Calculated properties

Task: estimate the TM result for BeSiSb2 [Pmm2, no. 25].
Answer: atomic volume 24.0 Å3/atom